Computed values

a mean-field microkinetic model on optB88-vdW//rev-vdW-DF2 (worse than guessing on published processes) run on thermal ALD of Rh on Rh(100) from Rh(cod)Cp, then H2O, doses: 10 Pa for 2 s then 100 Pa for 10 s, with 5 s purges, cod: 1,5-cyclooctadiene (remark: this model missed its lab check; the model has no sink for the precursor's carbon, so any that stays limits growth; saturation is unsure, as dense layers rebuild the surface) finished: lower limit of the ALD temperature window (scanned from 50 to 400 °C) = 225 °C
DFT (PBEsol) run on Ru (P63/mmc), solute W on the (0001) surface, unreconstructed, with the B step (close-packed, with a triangular microfacet), on the vicinal (01-19) surface with terraces 10.5 Å wide on average, between A and B steps in turn, one W per 8.1 Å of step, with W in place of a top-layer Ru atom in the terrace's middle (remark: converged only to about 0.04 eV) finished: work function change relative to the clean surface = 0.00 eV
r2SCAN+rVV10 run on amorphous-phase HfSiO4, reaction Si-O + HBr → Si-Br + H-O of one molecule with one Si-O bond, for one 1.6 Å bond taken as typical, leaving O linking 2 Si at 131°, attacked Si 4-fold coordinated by O, before uptake of the gas molecule (remark: a learned potential made the glass) finished: net atomic charge on the attacked Si (Bader) = 3.25 e, net Bader charge on the departing O = -1.63 e
r2SCAN meta-GGA run on amorphous multicomponent oxide with In, Ga and Zn cations in a mole ratio of 1:3:2, O atom (bonded to 2 Ga and 1 Zn; 3.44 Å from the defect) at an O vacancy (charge 0; the missing O was bonded to 2 In, 1 Ga and 1 Zn; nearest metals In at 1.8 Å, Zn at 1.9 Å, In at 2.3 Å, Zn at 3.2 Å and Ga at 3.2 Å) (remark: not checked against measurements; a learned potential made the glass; includes a lasting rearrangement of the glass; with the core hole its sign may differ) finished: initial-state O 1s core-level binding energy shift relative to the O average in the defect-free film = 0.18 eV, ΔE_B(O 1s, initial state) with respect to the same site in the defect-free cell = -0.13 eV
r2SCAN meta-GGA run on Si(110), with one H on each top Si atom, then modified (added HF: 3.2 per nm²), recoil ejection of H from the surface, kick along the outward normal to the H atom, which has 1 H-Si bond to the surface and lies 0.03 Å below the highest atom, 1.25 nm² cell at 0 K (remark: Bader's method divides the host's own bonds unreliably) finished: mean partial charge from Bader analysis on the silicon attached to it before momentum transfer = 2.02 e
r2SCAN+rVV10 run on 1T-HfS2 (P-3m1), Co on Hf's site (remark: this charge state isn't settled) finished: distance between Co and its nearest neighbor S in the -2 charge state = 2.50 angstrom, Co dopant offset from the lattice site at q = -2 = 0.00 angstrom
HSE06 hybrid DFT run on near-interface V_Al in a pseudomorphic Al0.25Ga0.75N/GaN(0001) heterostructure, 6.1 Å deep in Al0.25Ga0.75N, from interface 2 (N-polar (000-1) GaN against Al0.25Ga0.75N), 4-fold N coordinated (remark: one site in one model; one charge is only metastable; the defect moves or rebonds away from this site; this method missed its lab check) finished: E_T,vert(+4→+3) − E_V(GaN) = 0.66 eV, E(q = +3, geometry of q = +4) − E(q = +3, relaxed geometry) = 0.70 eV, mass-weighted atomic displacement on charge capture or emission, ΔQ (+4/+3) = 2.0 amu^½ Å
optB86b-vdW run on bilayer of H-MoSeTe (Se-Mo-Te from the bottom) on H-MoSeTe (Te-Mo-Se from the bottom) sliding from AbA BaB to AbA CbC stacking, sites labeled bottom to top, uppercase for anions and lowercase for cations (remark: not checked against measurements; sensitive to the choice of valence shells) finished: interlayer binding energy E_b (AbA BaB stacking) = 25.08 meV/Å^2, energy barrier for sliding out of AbA BaB stacking = 20.88 meV per unit cell, sliding energy barrier per unit area from AbA BaB stacking = 2.079 meV/Å^2, energy barrier for sliding out of the AbA CbC configuration = 12.38 meV per unit cell, maximum interlayer shear stress τ_max (from AbA BaB stacking) = 470 MPa
rev-vdW-DF2 run on OH-terminated monoclinic ZrO2(001) (7.5 bridging OH nm⁻²), band of the O-H stretch of hydrogen-bonded OH bonded to two Zr (4 modes per cell), cell covering 1.1 square nanometres finished: mean length of the bonds involved in the stretch = 0.989 angstrom
PBE0-D3(BJ) on r2SCAN+rVV10 geometries run on amorphous-phase CaMgSi2O6, reaction Si-O + NH3 → Si-NH2 + H-O of one molecule with one Si-O bond, at one 1.6 Å bond picked as typical, with the attacked Si bonded to 4 O, and the leaving O to 1 Si, 1 Mg and 1 Ca at angles of 118° and 144° to the bond (remark: not checked against measurements; a learned potential made the glass; other bonds change too; the search is unsure in glasses with a metal) finished: initial-state energy (molecule next to the bond) referenced to the free gas and the bare glass = 0.52 eV
rev-vdW-DF2 run on reaction SiH3N(CH3)2* → SiH2N(CH3)2* + H* on Si-terminated MnP-type RhSi(011) (axes b < a < c) precovered with 3.8 PF3 per nm², 1.58 nm² of surface per periodic cell (remark: this method missed its lab check on clean surfaces' barriers; the layer rearranges into a higher form than its reference, and a lower one may exist; an adsorbed state may be short-lived; it may split as it lands) finished: barrier height from the adsorbed reactant to the transition state = 0.03 eV
G0W0@ωB97X-D3(BJ)//ωB97X-D3(BJ) run on gaseous Ta(NtBu)F2, name: (tert-butylimido)difluorotantalum (remark: not checked against measurements) finished: binding energy of occupied level 7 counted down from the HOMO, degenerate levels counted once = 14.0 eV, binding energy of occupied level 8 counted down from the HOMO, degenerate levels counted once = 14.8 eV, binding energy of occupied level 9 counted down from the HOMO, degenerate levels counted once = 14.9 eV, binding energy of occupied level 10 counted down from the HOMO, degenerate levels counted once = 15.2 eV, binding energy of occupied level 11 counted down from the HOMO, degenerate levels counted once = 15.3 eV, binding energy of occupied level 12 counted down from the HOMO, degenerate levels counted once = 15.3 eV
PBEsol on r2SCAN geometries run on Na_W in a-W36Si14N50, sample mean, one value per site (remark: not checked against measurements; a learned potential made the glass) finished: substitution energy relative to bulk Na and bulk W = 0.36 eV
r2SCAN on r2SCAN+rVV10 geometries run on β-Si3N4(0001) surface with 6.0 NH2 and 6.0 NH groups per nm², C atom (in a molecule with no bond to the surface; bonded to 3 H and N; one of 4 alike) of intact adsorbed Mo(NtBu)2(NMe2)2, surface coverage 0.67 nm⁻² finished: ground-state q_Bader(C) = 0.41 e, C Bader charge (core-hole state, incl. hole charge) = -0.73 e, increase in the adsorbate's Bader electron population with the core hole (an overestimate of the charge transfer) = 0.06, initial-state C 1s CLS range over like atoms (max − min) = 0.34 eV
LAK on r2SCAN geometries run on amorphous multicomponent oxide with In, Ga and Zn cations in a mole ratio of 4:1:1, O atom (bonded to 1 In and 3 Zn; 3.06 Å from the defect) at interstitial H (charge -1; as H on metal; nearest metals Zn at 1.7 Å, In at 1.9 Å, In at 3.1 Å, Zn at 3.2 Å and In at 3.2 Å) (remark: such values missed their lab check; a learned potential made the glass; usually not the lowest form at this charge) finished: C_Q(¹⁷O) = -1.23 MHz
PBEsol on HSE06 geometries run on HZO (HfZrO4) (Pc), Y substitutional on Zr neighboring a Ta substitutional on Hf, polar orthorhombic phase, Hf and Zr in alternate (001) planes, charge -1, spin 1/2, about C1 symmetry, nucleus: Zr with 7 O at 2.05 to 2.25 Å, 3.46 Å from the atom with the most spin (remark: hardly checked against measurements for such a metal; the isotropic part lacks core polarization) finished: ⁹¹Zr anisotropic hyperfine coupling constant b (A∥ = a + 2b) = -0.66 MHz